DFT results

r2SCAN meta-GGA gives Mo₄GdNa₅O₁₆ in I4₁/a a C11 of 91.2 GPa, a C12 of 34.0 GPa, a C13 of 40.1 GPa, a C33 of 84.3 GPa, a C44 of 23.7 GPa and a C66 of 21.3 GPa. r2SCAN meta-GGA gives TlC₄O₂F₂ in P1̄ a C24 of 3.6 GPa, a C25 of -2.0 GPa, a C26 of -3.7 GPa, a C34 of 3.8 GPa, a C35 of -12.0 GPa and a C36 of 0.2 GPa. r2SCAN+U gives V₄YCa₃O₁₂ in Pm a C46 of 1.6 GPa. r2SCAN+rVV10 predicts that C₇H₈S in P2₁/c has a C11 of 18.2 GPa, a C12 of 8.0 GPa, a C13 of 6.8 GPa, a C22 of 16.5 GPa, a C23 of 5.7 GPa and a C33 of 26.7 GPa. r2SCAN meta-GGA gives Al₂Ni₄Ca₃ in C2/m a C11 of 98.8 GPa, a C12 of 40.6 GPa, a C13 of 44.0 GPa, a C22 of 135 GPa, a C23 of 56.0 GPa and a C33 of 110 GPa. r2SCAN meta-GGA gives KSrNb2O6F in Immm a C44 of 35.5 GPa, a C55 of 16.0 GPa and a C66 of 67.1 GPa. r2SCAN+U gives FeDyGe₂O₇ in C2/m (remark: elastically unstable) a C44 of 15.3 GPa, a C55 of 59.6 GPa, a C66 of 51.3 GPa, a C15 of -22.3 GPa, a C25 of -27.4 GPa and a C35 of -12.1 GPa. r2SCAN meta-GGA gives Zr2V2C3 in C2/m a C11 of 352 GPa, a C12 of 138 GPa, a C13 of 155 GPa, a C22 of 405 GPa, a C23 of 66.2 GPa and a C33 of 400 GPa. r2SCAN+rVV10 gives BiS₂ in C2/m a C44 of 5.5 GPa, a C55 of 9.3 GPa, a C66 of 16.2 GPa, a C15 of -1.8 GPa, a C25 of 1.1 GPa and a C35 of -7.7 GPa. r2SCAN meta-GGA predicts that RhNi₂Mo in Pnma has a C11 of 417 GPa, a C12 of 200 GPa, a C13 of 187 GPa, a C22 of 448 GPa, a C23 of 155 GPa and a C33 of 442 GPa. r2SCAN+rVV10 predicts that Cu₂BaSb₂Se₆ in P1̄ has a C45 of 0.3 GPa, a C46 of -0.8 GPa and a C56 of 0.6 GPa. r2SCAN meta-GGA gives Sc5TaCo6 in Immm a C44 of 71.0 GPa, a C55 of 82.1 GPa and a C66 of 71.1 GPa.